Computed values

Formula	System	Theory	S–Ga separation averaged over 3 neighbours of the defect's sulfur atom (64-site supercell, single-k-point sampling) [Å]
GaAs	S$_{As}$-Zn$_{Ga}$ complex, q = 0, C3v	PBEsol at r²SCAN's lattice	2.442